Th<sub>2</sub>Al<sub>2</sub>C<sub>3</sub> (space group Pnnm), (0 1 0) slab, 11.5 Å film / PBEsol / work function 3.28 eV
ordered GaTe<sub>0.375</sub>Se<sub>0.625</sub> (space group Cm), 2D sheet, 2 layers / rVV10 / calculated E<sub>g</sub> 0.74 eV
Cd<sub>5</sub>Pb<sub>3</sub>Sn<sub>2</sub>Se<sub>4</sub>Te<sub>6</sub> (space group C2) / HSE06 (remark: doubtful: it includes the strain energy of another functional's geometry) / formation energy -0.43 eV atom⁻¹
BaSi2 (space group P6/mmm) / LDA / electronic DOS in a window of about ±0.4 eV centered on the Fermi energy 0.548 states/eV per atom